{"formula": "amorphous SiO2 with 4.1 OH per nm²", "case": "reaction O-[C3H9Si]* + HfCp(OMe)3 → O-Hf(C5H5)(OMe)2* + [C3H9Si]OMe (HfCp(OMe)3 = (cyclopentadienyl)trimethoxohafnium) at a full inhibitor layer of (dimethylamino)trimethylsilane (bound by SiMe3(NMe2) + H* → SiC3H9* + C2H7N; 2.8 per nm²), less one molecule per cell,, 1.45 nm² cell, gas at 10 Pa", "xc": "transition-state theory on r2SCAN+rVV10", "remark": "not checked against measurements; an unconfirmed saddle; one patch of a glass that a learned potential made; the slab has a lower form; with estimated vibrations", "log10 of the prefactor of the reaction from the adsorbed state in s⁻¹ (250 °C)": 9.3, "log10 of the rate constant of the reaction from the adsorbed state in s⁻¹ (250 °C)": -6.5}